crystal & symmetry & system & theory & remark & result \\
\hline
pristine titanium (0001) substrate & - & surface Ti atom (bonded to 9 Ti, and to Co of the adsorbate; level with the adsorbate-free surface's top heavy atom) beside the adsorbed product of the step CoCp(CO)2 → Co(C5H5)(CO)* + CO*, adsorbed at a surface density of 0.84 × 10¹⁴ per cm² & r2SCAN on r2SCAN+rVV10 geometries & the product may have lower forms & net Bader charge of the titanium atom in the ground state 0.32 e; Bader charge on core-ionised Ti, counting the hole's positive charge -0.33 e \\
bare anatase TiO2(101) & - & Ti atom (in C9H21O3Ti; bonded to 3 O, and to 2 O of the surface) of the adsorbed product of the step Ti(OiPr)4 → Ti(OiPr)3* + OiPr*, coverage 0.86 per nm² & r2SCAN on r2SCAN+rVV10 geometries & the product may have lower forms & net Bader charge of the titanium atom in the ground state 2.26 e; Bader charge on core-ionised Ti, counting the hole's positive charge 2.04 e; gain in QTAIM electron population of the adsorbate due to the core hole (exaggerates the charge transfer) 0.48 \\
RhSi (rhodium silicide) & #62 & vacancy-mediated Ti diffusion, Rh sublattice, paired with V_Rh, lattice parameters b < a < c & r2SCAN & - & net Bader charge of the Ti atom in the transition state 1.42 e; magnetic moment of Ti at the transition state 0 Bohr magnetons; V$_{rel}$ (saddle point) 6.6 Å3; shortest Ti-Si interatomic distance at the saddle point 2.48 angstrom; shortest Ti-Rh interatomic distance at the saddle point 2.62 angstrom \\
amorphous HfO2 between TiN(001) electrodes & - & Ti atom (bonded to 5 N at 2.01 to 2.16 Å; 2.2 Å from the defect's centre; in the electrode's outer plane) at an O vacancy (2.2 Å into the amorphous HfO2 from the electrode's outer plane) in a stack & r2SCAN & one small model of the interface; the stack has a lower, rebuilt form; includes a wider rearrangement of the stack; atoms move off their sites & ground-state net Bader charge on the titanium atom 1.72 e \\
bare C54-phase TiSi$_2$(001) & - & surface Ti atom (bonded to 8 Si, and to C of the adsorbate; 0.1 Å below the adsorbate-free surface's top heavy atom; one of 2 alike) beside reacted CF2 (split into CF (on Si and Ti) and F (on Ti)), adsorbed at a surface density of 0.64 × 10¹⁴ per cm² & r2SCAN on r2SCAN+rVV10 geometries & the thin slab distorts; the surface is metastable, as it has a lower form; other products may be lower & net Bader charge of the titanium atom in the ground state 1.28 e; Bader charge on core-ionised Ti, counting the hole's positive charge 0.88 e; CLS_max − CLS_min for Ti 2p3/2 over like atoms (initial state) 0.05 eV \\
clean (100)-oriented TiN surface & - & surface Ti atom (bonded to 5 N, and to C of the adsorbate; 0.1 Å above the adsorbate-free surface's top heavy atom) beside intact adsorbed CH3, adsorbed at a surface density of 0.86 × 10¹⁴ per cm² & r2SCAN on r2SCAN+rVV10 geometries & - & net Bader charge of the titanium atom in the ground state 1.93 e; Bader charge on core-ionised Ti, counting the hole's positive charge 1.55 e \\
Ir-Al compound IrAl & #221 & vacancy-mediated Ti diffusion, Al-site substitutional–vacancy pair, vacancy also on the Al site & r2SCAN & - & Bader charge of Ti in the lowest-energy configuration 1.62 e; magnetic moment of the titanium atom in the minimum-energy configuration 0 Bohr magnetons; ground-state relaxation volume -4.0 Å3; shortest Ti–Ir interatomic distance in the most stable configuration 2.58 angstrom; shortest Ti–Al interatomic distance in the most stable configuration 2.99 angstrom \\
4H-silicon carbide & #186 & Ti-N pair (Ti$_{Si}$–N$_{i}$), 4H polytype, charge -1, on the Si site with 4 C at 1.88 to 1.89 Å and the C site with 4 Si at 1.88 to 1.90 Å, atom: Ti with 1 N at 1.83 Å and 4 C at 2.03 to 2.10 Å, part of the defect & r2SCAN & - & net Bader charge on Ti in the ground state 1.76 e \\
metal-insulator-metal stack (amorphous Al$_2$O$_3$, TiN(001) electrodes) & - & Ti atom (bonded to 5 N at 2.03 to 2.14 Å and 1 O at 2.21 Å; bonded to the added O; 4.2 Å into the electrode from the electrode's outer plane) at O on N's site (4.2 Å into the electrode from the electrode's outer plane) in a stack & r2SCAN & one small model of the interface; the stack has a lower, rebuilt form & ground-state net Bader charge on the titanium atom 1.83 e \\
an extra Ti atom in amorphous AlN & - & charge +1, mean over cells & r2SCAN & a learned potential made the glass & Bader atomic charge of Ti at the migration starting point 1.67 e; net spin moment at the start of migration 1 Bohr magnetons; first-neighbor distance of Ti at the starting point of the migration path 1.92 angstrom; elastic strain energy of the glass network at the start of migration 5.68 eV \\
Ag & Fm-3m & Ti on Ag's site at the top of the slip by 1/6[11-2] on (111) & r2SCAN & - & titanium Bader net charge at the nearest site to the fault plane 1.30 e; distance between titanium and its closest atom, for Ti on the site nearest the fault plane 2.832 angstrom; Bader charge on Ti in the bulk-like region far from the fault 1.31 e; nearest-neighbor distance of Ti far from the fault 2.898 angstrom; relaxation volume Ω$_{rel}$ in the bulk-like region distant from the fault 0.4 Å3 \\
2H-MoS2 & P63/mmc & N on S's site next to Ti on Mo's site, 2H polytype, at the measured lattice, charge -1, atom: Ti with 1 N at 1.97 Å and 5 S at 2.43 to 2.49 Å, part of the defect & r2SCAN & - & net Bader charge on Ti in the ground state 1.68 e \\
Ti_i in amorphous HfAl$_2$O$_5$ & - & q = +4, mean over supercells & r2SCAN & a learned potential made the glass & Bader atomic charge of Ti at the migration starting point 2.29 e; net spin moment at the start of migration 0.0 Bohr magnetons; first-neighbor distance of Ti at the starting point of the migration path 1.79 angstrom; elastic strain energy of the glass network at the start of migration 8.21 eV \\
bare GaAs(110) & - & Ti atom (in C6H18N3Ti; bonded to 3 N, and to As of the surface) of the adsorbed product of the step Ti(NMe2)4 → Ti(NMe2)3* + NMe2*, coverage 0.74 per nm² & r2SCAN on r2SCAN+rVV10 geometries & the product may have lower forms & net Bader charge of the titanium atom in the ground state 1.88 e \\